Computed values

| Crystal | Case | Method | Remark | Normal stress (at 15% strain) [GPa] | Normal stress (at 21% strain) [GPa] |
|---|---|---|---|---|---|
| fcc Cu bicrystal with substitutional Si at its Σ5 (210)[001] symmetric tilt boundary | boundary area 0.14 nm² per silicon atom, laterally clamped tension normal to the boundary at 0 K, bicrystal with 30 sites, least width 3.6 Å, boundary spacing 12 Å, clean bicrystal length as gauge length, tension counted positive | RPBE | not fully relaxed; a rearranged structure's, as it has already given way in part | 8.8 | 7.2 |